Crystal & Case & Functional & Remark & Result \\
\hline
Co(tmeda)Cl2 adsorbed on Co/Si-terminated CoSi2(110) & tmeda: tetramethylethylenediamine & optB88-vdW//rev-vdW-DF2 & the same calculation in rev-vdW-DF2 missed its lab check; some starts fell apart, so it may be short-lived & E_ads (negative if bound) -2.43 eV; E_form (ref. Co(s), CH4(g), NH3(g), HCl(g), H2(g)) 2.39 eV \\
bare Ru(0001) & O atom (bonded to C and Hf, and to Ru of the surface; one of 3 alike) of intact adsorbed Hf(OtBu)4, coverage 0.63 per nm² & r2SCAN on r2SCAN+rVV10 geometries & - & ground-state Bader charge of O -1.18 e; Bader charge of O with the core hole (hole charge included) -0.74 e; adsorbate Bader electron gain in the core-hole state (overstates charge transfer) 0.58; highest minus lowest initial-state O 1s core-level shift (CLS) among like atoms 0.13 eV \\